DFT results

We ran r2SCAN meta-GGA on CdBeS₂(100) in Pmc2₁ (BeS-terminated, with CdS beneath, from the bulk band edges) and found that its ionization potential (IP) is 6.40 eV. We ran HSE06 hybrid DFT on O-site N in In₃GaO₆ in Ia3̄ and found that its (+3/+2) thermodynamic transition level above the valence band edge is 1.18 eV, its (+3/+2) thermodynamic transition level below the conduction band edge is 1.57 eV, its (0/-1) thermodynamic transition level above the valence band edge is 1.91 eV and its (0/-1) thermodynamic transition level below the conduction band edge is 0.84 eV. When C8H6CdClN3O3S in P21 is calculated with r2SCAN+rVV10, the theoretical bandgap is 4.31 eV. We ran r2SCAN meta-GGA on a small hole polaron in MgZn₇Se₈ in F4̄3m (remark: no self-trapped carrier was found) and found that its polaron self-trapping energy is 0.00 eV. When C₁₆H₁₇CuNO₄S in P1̄ is calculated with r2SCAN+rVV10, the volume per atom is 9.7 Å^3/atom. We ran r2SCAN meta-GGA on Sc migration by the vacancy mechanism in BN in F-43m (zinc-blende, on B's site, paired with a vacancy of B, charge -3) and found that its 3D migration barrier is 4.49 eV. When Ir₄Ge₅(104) in P4̄c2 (Ge-terminated, with Ge and Ge beneath, from the bulk band edges) is calculated with r2SCAN meta-GGA, the ionization potential (IP) is 4.60 eV. We ran r2SCAN meta-GGA on Be₂Ge₂AsP₃(001) in C2 (terminated by a half-occupied layer of As, with Be beneath) and found that its energy separation of unfilled surface states below the conduction-band bottom is 0.27 eV and its tensile surface stress τ averaged over in-plane directions is 3.0 N/m. When MgCd₂O₃(110) in Cmc2₁ (O-terminated, with Cd beneath, from the bulk band edges) is calculated with HSE06 hybrid DFT, the ionization potential (IP) is 6.81 eV. We ran r2SCAN+rVV10 with HSE06 band edges on a Ge vacancy in AgInGeTe₄ in I4̄ (remark: further charges may be stable) and found that its emission FWHM at 300 K for hole capture in charge state -1 is 0.28 eV. We ran PBE0 on the complex formed by an interstitial Cu atom and O-site C in monoclinic hafnium oxide (remark: a level of C_O–Cu_i may be missing) and found that its (0/-1) thermodynamic transition level above the valence band edge is 3.27 eV. When Sb on Ge's site in GeSiS4 in I-4 is calculated with r2SCAN with HSE06 band edges, the emission FWHM at 300 K for hole capture in charge state 0 is 0.48 eV. We ran r2SCAN meta-GGA on cesium neodymium tetraphosphate(100) in P2₁ (O-terminated, with O and P beneath) and found that its outward relaxation of surface O atoms relative to the slab center is 0.14 angstrom. We ran r2SCAN meta-GGA on rock-salt thorium monocarbide(110) (terminated by a half-occupied layer of ThC, with ThC beneath) and found that its outward relaxation of surface Th atoms relative to the slab center is -0.27 angstrom and its outward relaxation of surface C atoms relative to the slab center is -0.42 angstrom. When Bi-site Sn in Bi₆MgO₈(SO₄)₂ in C2 (site 4c at 0.15 0.51 0.65) is calculated with r2SCAN with HSE06 band edges, the emission FWHM at 300 K for electron capture in charge state 0 is 0.67 eV. When Hf₂Se₃S₃ in Pm is calculated with r2SCAN+rVV10, the layer exfoliation energy is 19.3 meV/Å², the layer exfoliation energy (ΔE_exf) is 47 meV/atom and the exfoliation energy for a more favorable stacking order is 19.6 meV/Å².